Computed values

1. Ba2Cu2O2Se2Zn [#139]: PET-OMat-S (machine-learned potential) (remark: without LO-TO splitting) highest zone-center phonon frequency 398 cm⁻¹